Calculated properties

| Crystal | Symmetry | System | Method | Remark | Result |
|---|---|---|---|---|---|
| amorphous indium gallium zinc oxide with an atomic ratio of In:Ga:Zn = 2:1:3 | - | Zn atom (bonded to 4 O; 3.67 Å from the defect) at an O vacancy holding one H (charge -1; as H on metal; the missing O was bonded to 3 In and 1 Zn; nearest metals In at 2.0 Å, In at 2.1 Å, Zn at 2.4 Å, Zn at 3.2 Å and Zn at 3.2 Å) | r²SCAN | such values missed their lab check; a learned potential made the glass; it may ionize in a larger cell; metals trap two of the electrons, and in HSE06 such forms are almost never as stable as charge +1; includes a lasting rearrangement of the glass | quadrupole coupling C_Q of ⁶⁷Zn -21.9 MHz; field-gradient asymmetry η 0.03 |
| gaseous ZnCl(dmae) | - | name: chloro(2-dimethylaminoethoxo)zinc | G0W0@ωB97X-D3(BJ)//ωB97X-D3(BJ) | not checked against measurements | binding energy of occupied level 8 (counted from the highest, with levels of like energy grouped) 13.5 eV; binding energy of occupied level 9 (counted from the highest, with levels of like energy grouped) 14.0 eV; binding energy of occupied level 10 (counted from the highest, with levels of like energy grouped) 14.1 eV; binding energy of occupied level 11 (counted from the highest, with levels of like energy grouped) 14.9 eV; binding energy of occupied level 12 (counted from the highest, with levels of like energy grouped) 15.0 eV; binding energy of occupied level 13 (counted from the highest, with levels of like energy grouped) 15.4 eV |
| Ge segregating to the (21-31) twin boundary of hexagonal close-packed Ru | - | solute swapped for a Ru atom 1.3 Å from the plane of the boundary, one per 0.93 nm² of boundary area | r²SCAN | this method missed its lab check | segregation energy from a substitutional site in bulk Ru (negative if bound) -1.00 eV |
| pyridine adsorbed on β-Si3N4(0001) with 6.0 Cl and 6.0 NH per nm² | - | not dissociated, surface concentration 0.67E14 cm-2 | r2SCAN+rVV10 | - | net Bader charge on the adsorbate 0.01 e; vacuum level shift on adsorption -0.28 eV |
| NaCl-type GaN with 12.5% Li and 25% Zr substitution on the cation sublattice | - | σ = 0, single SQS configuration, Ga30Zr12Li6N48 | r²SCAN | not checked against measurements | lattice constant a 4.430 Å |
| H-terminated Si(100)-(2×1) with one H per dimer atom | - | reaction Si-H* + InCp → Si-In* + CpH (ligand exchange on a hydrogen-ended surface), calculated in a cell of 1.18 square nanometers | RPBE//r2SCAN+rVV10 | not checked against measurements | adsorption energy before reaction (negative if bound) 0.24 eV; reaction energy (from the separated reactants to the separated products) 0.83 eV; reaction energy (from the separated reactants to the adsorbed products, before desorption) 0.85 eV; desorption energy of the gaseous product -0.02 eV |
| the aqueous cleavage of the Si-H bond of Si(SiH3)3-H (a cluster model of silicon) by HF2⁻ | - | 1 further explicit water, etchant at 1 mol/L, associative path | PBE0-D3(BJ)/SMD//B3LYP-D4 | this method missed its lab check; rough, as its top isn't a saddle; with so few waters the barrier may be far off | Gibbs energy barrier at 25 °C (largest rise from the reactants or any minimum reached first) 97.9 kJ/mol; log10 of the Eyring rate per bond in s⁻¹ (25 °C, 1 mol/L of etchant) -4.4 |
| InGaZnO4 | P2/m | substitutional W on the In site neighboring the Zn vacancy, Ga and Zn ordered in rows, charge 0, spin 1/2, on the In site with 6 O at a mean 2.19 Å, about C1 symmetry, nucleus: W with 7 O at 1.87 to 2.60 Å, part of the defect and with the most spin | HSE | transition-metal guests' couplings missed their lab check; sensitive to the k-mesh; much of the isotropic part may be the PAW potential's error; the PAW potential made test molecules' isotropic parts too large; the orbital term is left out, and may be large; the isotropic part lacks core polarization; in a test radical the isotropic part was over 25% off the all-electron value | isotropic ¹⁸³W hyperfine coupling a -163 MHz |
| fluorinated monoclinic HfO2(001) with 7.6 × 10¹⁴ bridging F atoms/cm² | - | N atom (in H6NSi2; bonded to 2 Si, and to Hf of the surface) of reacted trisilylamine (split into H6NSi2 (on Hf) and SiH3 (on O)), surface coverage 0.95 nm⁻² | r2SCAN on r2SCAN+rVV10 geometries | one of several forms of this termination; the surface is metastable, as it has a lower form; other products may be lower | Bader charge of N (ground state) -2.11 e; Bader charge of N (with the core hole, counting its charge) -1.62 e; adsorbate's gain of Bader electrons with the core hole (which overstates the charge transfer) 0.26 |
| Ge(111) whose top-layer Ge atoms each carry one H | - | etch step (*Ge)3Ge(NH2) + HCl(g) → (*Ge)2GeCl(NH2) + *GeH (HCl breaking the Ge-Ge back bond), simulation cell with a 1.25 nm² cross-section parallel to the surface | r2SCAN+rVV10 | this method missed its lab check on barriers; a higher saddle may lie on the way | activation barrier (from the adsorbed state) 1.98 eV; transition-state energy (relative to the separated reactants) 1.28 eV; reverse barrier 1.00 eV |
| O at the Σ5 (310)/[001] symmetric tilt GB in body-centred cubic W | - | lowest-energy interstitial site, one solute atom per 0.79 nm² | r²SCAN | this method missed its lab check | segregation energy from an interstitial site in bulk W (negative if bound) -2.74 eV |
| regular Ge-Ge bond with added NH near the interface of nitrided GeO2 on Ge(001) | - | 1.1 Å from interface 2 on the Ge side | HISS | one site in one model; a lower structure may be missing; its rebonding leaves an atom further out short of a bond; not checked against measurements | binding energy (positive if bound) relative to a free NH radical (charge +2 before and after) 3.67 eV |
| bare Ag(111) | - | ordered monolayer of the phosphonic acid C11H23O3P (R-PO(OH)2 → RPO3H* + ½ H2, R = undec-10-enyl), 3.47 molecules per nm², 1 per cell | rev-vdW-DF2 | not checked against measurements | reaction energy per molecule (from the uncoated surface and the gas, negative if favourable) -1.88 eV; reaction energy per area (from the uncoated surface and the gas, negative if favourable) -6.5 eV/nm²; work function of the uncoated surface 4.81 eV |
| bulk SnO2 | P42/mnm | etch reaction SnO2(s) + 4 iPrOH(g) → Sn(OiPr)4(g) + 2 H2O(g) | rev-vdW-DF2//r2SCAN+rVV10 | only r2SCAN+rVV10 has a lab check's verdict | overall reaction energy per atom removed 1.48 eV |
| In-Zn-O in the amorphous phase (In:Zn at. ratio 1:3) | - | Zn atom (bonded to 4 O at 1.95 to 2.00 Å), quenched sample no. 6, free of defects | LAK on r2SCAN geometries | such values missed their lab check; a learned potential made the glass | quadrupole coupling C_Q of ⁶⁷Zn 24.6 MHz |
| zinc-blende BN | - | substitutional C on the N site, spin state with total moment 0 μB for defect charge +1 and 1 μB for defect charge 0 | HISS | such values missed their lab check | vertical emission energy if radiative (electron capture at charge +1) 4.76 eV; vertical photoionization energy (hole release from charge +1) 1.89 eV |
| reaction Ti(N(CH3)2)4* + H* → Ti(N(CH3)2)3* + HN(CH3)2* on Si/Ti-terminated Ti5Si3(0001) | - | - | rev-vdW-DF2 | this method missed its lab check; the program warned about an electronic state; an H atom lies under the surface at this top, so a lower path may exist; a much lower path may exist; only an estimate, as no saddle converged | activation barrier from the separately adsorbed reactants 1.89 eV |
| a single Zr adatom on bare tetragonal W2N(001), of the β-Mo2N type | - | - | rev-vdW-DF2 | the same calculation in r2SCAN+rVV10 missed its lab check on metal adatoms; the surface is metastable, as it has a lower form | adsorption energy from the free atom (negative if bound) -6.257 eV |
| O vacancy near the interface of HfO2/SiO2 on Si(001) (model 2) | - | 0.5 Å into the Si from interface 1, the upper (001) face of Si against SiO2, total charge 0, reaction: Si-Si + H2O → Si-OH + H-Si | RPBE | one path at one site in one model; not checked against measurements | energy of the initial state relative to the neutral site alone and H2O in the gas -0.01 eV; energy of the transition state relative to the neutral site alone and H2O in the gas 1.55 eV; energy of the final state relative to the neutral site alone and H2O in the gas 0.12 eV |
| HCOO* on Ir(100) | - | - | RPBE//rev-vdW-DF2 | the same calculation in rev-vdW-DF2 missed its lab check | formation energy (against H2O(g), CH4(g) and H2(g)) 1.82 eV |
| TaN | P-62m | Co solute, element-rich limits at μi = μi(pure element) or where a vacancy formation energy reaches zero, other compounds neglected | optB86b-vdW on r2SCAN geometries | the same calculation in r2SCAN missed its lab check; may not be converged with the cell's size; this route is in doubt | equilibrium activation energy of diffusion by Ta vacancies, from its most stable site (Ta-rich) 6.43 eV; equilibrium activation energy of diffusion by Ta vacancies, from its most stable site (N-rich) 3.75 eV |
| amorphous In-Ga oxide (In:Ga = 2:1) | - | In atom (with a share of the trapped electrons; neighbours O at 2.15, 2.21, 2.34 and 2.45 Å; nearest metal Ga at 3.07 Å; 3.48 Å from the defect) at an O vacancy holding one H (charge -1; as H on metal; the missing O was bonded to 2 In and 1 Ga; nearest metals Ga at 1.8 Å, In at 2.0 Å, In at 2.4 Å, In at 3.4 Å and In at 3.5 Å) | HSE06 ΔSCF on r2SCAN geometries | not checked against measurements; a learned potential made the glass; it may ionize in a larger cell; metals trap two of the electrons, and in HSE06 such forms are almost never as stable as charge +1; includes a lasting rearrangement of the glass; without the cell's charged background, about 0.2 eV higher per unit of positive charge | core-level In 3d binding-energy shift (relative to its element's mean in the defect-free film) -0.74 eV |
| the gas-phase insertion SiH(CH3)3 + SiCl2 → CH3SiH(CH3)SiCl2CH3 | - | - | PBE0-D3(BJ)//ωB97X-D3(BJ) | - | reaction enthalpy at 298 K -170.6 kJ/mol |
| amorphous SiO_x (x = 1.5) in a supercell of composition Si44O66 | - | reaction Si-Si + HCl → Si-Cl + H-Si of one molecule with one Si-Si bond, one 2.42 Å Si–Si bond chosen for a low-energy product, attacked Si bonded to 2 O and 2 Si, leaving Si bonded to 2 O and 2 Si at 102°, 111° and 117° to the bond | PBE0-D3(BJ) on r2SCAN+rVV10 geometries | not checked against measurements; the glass is a bond-switching model | energy of the molecule beside the bond before it reacts (relative to the free gas and the empty glass) -0.16 eV |
| GaP | F-43m | phosphorus recoil atom, 144-atom cell, T = 0 K, struck atom bound to 4 Ga atoms, initial momentum tilted about 3° from [100] and 52° from the direction of a bonding partner, Ga atom 4.2 Å forward along the recoil axis at a lateral offset of 1.8 Å | r2SCAN molecular dynamics | not checked against measurements; from the kinematics of one head-on collision with a free atom | minimum H ion energy to give the threshold recoil (for any lasting damage) 102 eV; minimum He ion energy to give the threshold recoil (for any lasting damage) 30.8 eV; minimum B ion energy to give the threshold recoil (for any lasting damage) 16.3 eV; minimum F ion energy to give the threshold recoil (for any lasting damage) 13.3 eV; minimum Ar ion energy to give the threshold recoil (for any lasting damage) 12.7 eV; minimum As ion energy to give the threshold recoil (for any lasting damage) 15.1 eV |
| near-interface N vacancy in Al2O3/Al0.25Ga0.75N(0001) | - | 1.5 Å deep in Al0.25Ga0.75N, interface 1, Ga-face (0001) Al0.25Ga0.75N/Al2O3 | r²SCAN | one site in one model; a metastable level in HSE06; the same calculation in HSE06 missed its lab check | transition level above valence band of Al0.25Ga0.75N (0/-1) 2.77 eV |
| interstitial H in the SiO2/Si(001) interface region | - | 0.6 Å from interface 1 in a-SiO2, bonded to 2 Si for q = +1 and to 1 Si for q = -1 | TASK | one site in one model; its depth differs with its charge; the same calculation in HSE06 missed its lab check | transition level above valence band of Si (+1/-1) 0.68 eV |
| gas-phase dissociative electron attachment e⁻ + MoF5(hmds) → MoF4(hmds) + F⁻ | - | hmds: bis(trimethylsilyl)amido | PBE0-D3(BJ)//ωB97X-D3(BJ) | not checked against measurements | thermochemical threshold energy at 0 K 0.00 eV |
| La-doped cubic SrTiO3 (Pm-3m) with 6.25% of the Sr sites substituted (1.0×10²¹ cm⁻³) | - | periodic charge-neutral doping, pristine r2SCAN lattice constants, SOC not included | HSE06 on r2SCAN geometries | not checked against measurements; forms that distort the whole host were lower | Fermi level above the conduction band edge 0.177 eV |
| amorphous In-Ga oxide (In:Ga = 1:5) | - | O atom (neighbours Ga at 1.82 Å (which has 4 O), Ga at 1.86 Å (4 O), In at 2.23 Å (6 O)), defect-free, quenched sample 3, 1 eV broadening, energy scale calibrated to ZnO's measured peak | LAK with a full core hole on r2SCAN geometries | not checked against measurements; a learned potential made the glass | peak cross-section of the O K-edge absorption (1st of 2 peaks) 1.19 Mb; peak cross-section of the O K-edge absorption (2nd of 2 peaks) 0.91 Mb |
| ordered Hf0.5Zr0.5O2 | Pc | substitutional W on the Hf site neighboring a H interstitial defect, spin state with total moment 0 μB for defect charge +3 and 1 μB for defect charge +2 | HISS | the pair isn't bound at some charges; such values missed their lab check | vertical emission energy if radiative (electron capture at charge +3) 2.15 eV; vertical photoionization energy (electron release from charge +2) 4.32 eV |
| the gas-phase oxidative addition Ir(C2H4)Cp + HBr → IrH(C2H4)CpBr | - | - | ωB97M-V//ωB97X-D3(BJ) | this method missed its lab check on transition metals' reaction enthalpies | reaction enthalpy at 298 K -212.7 kJ/mol; Gibbs energy of reaction at 100 °C and 1 bar -155.9 kJ/mol; Gibbs energy of reaction at 200 °C and 1 bar -140.4 kJ/mol; Gibbs energy of reaction at 300 °C and 1 bar -124.9 kJ/mol; Gibbs energy of reaction at 400 °C and 1 bar -109.4 kJ/mol |